[the study of adsorption in HSE06+D4 (starting from r2SCAN's structures)] Ca4 O5 Sr1 in C2/m, #12, (31-2) facet: HSE06+D4 adsorption energy of fluorine = 0.91 eV
[r2SCANh] AgCu7In8S16 in I-4: density = 4.77 g/cm³, energy relative to competing phases = 4 meV per atom
[r2SCAN+rVV10] Al1 Sb1 Te1 Zn1 in Pmn2₁, #31: mean atomic volume = 29 Å³ per atom
[r²SCAN] Al3 Nd1 Pt1 in I4mm, #107, (110) facet: γ_surf = 1.5 J m⁻²
[r2SCAN, against HSE06's band edges] Rh2O3(II)-type Al₂O₃, titanium substituting for aluminum: donor level below the CBM = 3.31 eV, EA − EV = 6.24 eV, depth of the deepest CTL from the closest band edge = 3.31 eV
[r2SCANh] PrSc15In16O48 in R3: mean atomic volume = 12 Å³ per atom
[r²SCAN] Ag7 Al3 in C2/m, #12, (510) facet: γ_surf = 0.9 J m⁻²
[r2SCAN+rVV10] ScNi2Ga in Fm-3m, (210) surface, no spin: γ_surf = 2.1 J m⁻²